1. SiO2(101) (α-cristobalite, single SiOH: 4.9 nm⁻²), C atom (in C6H13O3V; bonded to 3 H and C; C-C 1.49 Å; one of 2 alike) of the adsorbed product of the step O-VO(OiPr)2* + H → O-VO(OiPr)(OCMe2)* + H2 (earlier: VO(OiPr)3 binds at O-H and loses OiPr as iPrOH), adsorbed at an areal density of 0.61/nm²: HSE06 ΔSCF on r2SCAN+rVV10 geometries (remark: its lab check passed, but had no case like this; the product may have lower forms; less sure, as electrons probably drifted into a level that the hole pulls down) C 1s BE (vs. E_vac of the adsorbate-free surface, one-point calibration to experiment) 291.07 eV
2. monoclinic HfO2 (P21/c), Ca on Hf's site next to N on O's site, charge +1, spin 1, on the O site with 3 Hf at a mean 2.08 Å, about C1 symmetry, nucleus: Hf with 6 O at 2.04 to 2.20 Å and 1 N at 2.30 Å, 2.3 Å from the atom with the most spin: DD-PBE0 on HSE06 geometries local spin population from Voronoi analysis 0.017 electrons